Calculated properties

## rhombohedral graphite (carbon) (R-3m, No. 166), H_{i}^{0}, under -0.75% of biaxial strain in the (0001) plane, 32-atom cell
rev-vdW-DF2 results
computed widest gap near the Fermi level: 0.292 eV
computed gap between filled and empty levels: 0.000 eV
experiment: undoped C (diamond, Fd-3m): band gap = 5.4 eV (298 K)

## SiO2 (C2), H substituting for O (site 4 of 5), 1 in 16
LAK results
computed widest gap near the Fermi level: 3.719 eV
computed gap between filled and empty levels: 1.638 eV
experiment: undoped SiO2 (amorphous, fused silica): band gap = 9.0 eV (298 K)